Q: What does HSE06 on r2SCAN geometries give for an O atom (bonded to 3 In and 1 Ga; 3.07 Å from the defect) at interstitial H (charge +1; as a hydroxyl; nearest metals Zn at 2.4 Å, In at 2.6 Å, Ga at 2.6 Å, In at 2.8 Å and In at 2.9 Å) in a-InGaZnO<sub>4</sub> cooled at a rate of 270 × 10¹² K/s (remark: such values missed their lab check; a learned potential made the glass)?
A: The ¹⁷O quadrupole coupling C_Q (eQV_zz/h) is 3.15 MHz.